DFT results

Task: estimate the r2SCAN meta-GGA result for the (001) surface of ZrTi4N6 [Cmcm].
Answer: surface energy 1.85 J/m^2

Q: What does r2SCAN+rVV10 give for the MgCd2TeSe2(100) surface [Cmc21]?
A: The surface energy is 0.42 J/m^2.